Simulation summary

| Compound | Symmetry | Case | Method | Remark | Result |
|---|---|---|---|---|---|
| RuIr | Pm-3m | using the RuAl cell parameters | DFT (PBE) | - | net spin moment 0.3 μ_B/atom |
| MoSeTe | P-6m2 | (0001) biaxial strain, ε = -1.5% | PBE+D3(BJ) | without LO-TO splitting | ω_max(Γ) 341 cm⁻¹ |
| BaCa₂F₆ | P-3m1 | - | DFT (PBEsol) | - | lattice constant a 4.042 Å; unit-cell parameter c 19.61 Å; theoretical density 3.967 g/cm3; mean NN distance 2.369 Å; shortest F nearest-neighbour distance 2.282 Å; largest F–ligand distance in the first coordination shell 3.178 Å |
| Ti₃CN₂ | P-3m1 | (0001) biaxial strain, ε = -0.8% | DFT (PBE) | - | density of states within about 0.2 eV of the Fermi energy 0.384 states/eV per atom; energy difference ΔE with respect to the unstrained lattice 2.353 meV per atom; average of the two in-plane principal stresses (tension taken as positive) -4.629 GPa |